Calculations on F6 Pb1 Pt1 [R-3] with PET-OMat-S (machine-learned potential) yield an elastic stiffness coefficient c44 of 19.81 GPa, a VRH Poisson's ratio of 0.177, a polycrystalline longitudinal sound velocity of 2.019 km/s, a transverse wave speed cT in a polycrystalline solid of 1.264 km/s and a Debye temperature (elastic) of 160.7 K.
Calculations on Au1 Ba1 Sn1 [P6_3/mmc] with MACE-MPA-0 (machine-learned potential) yield an elastic stiffness coefficient c44 of 19.65 GPa, a VRH Poisson's ratio of 0.287, a polycrystalline longitudinal sound velocity of 2.684 km/s, a transverse wave speed cT in a polycrystalline solid of 1.468 km/s and a Debye temperature (elastic) of 152.2 K.